Computed values

At the GGA-PBEsol level, Al5Si5C6N4 in P3m1 shows a fully quasi-harmonic average linear thermal expansivity at 300 K using the PBEsol functional of 2.7 10⁻⁶/K and a fraction of the positive thermal expansion canceled by negative-Grüneisen modes at 300 K (PBEsol) of 5 %.